With DFT-PBEsol, we obtain for C at the asymmetric 61.9° grain boundary (1 -5 5)/(-7 -1 1) (Σ17) in fluorite CoSi2 (lowest arrangement found, 3.96 solute atoms per nm²) (remark: not checked against measurements; a lower structure may exist) a segregation energy from its most stable site in bulk CoSi2 (negative if bound) (mean per solute atom) of -1.00 eV.